Computed values

We ran GGA-PBEsol on RbSbTe2 (space group R3m) and found that its lowest optical phonon at the zone centre (negative if imaginary) is 57.22 cm⁻¹.
When BaZn2SiGe (space group Imm2) (on the lattice of BaZn2AlGe) is calculated with mBEEF, the density of states within about 0.2 eV of the Fermi level is 0.225 states/eV per atom.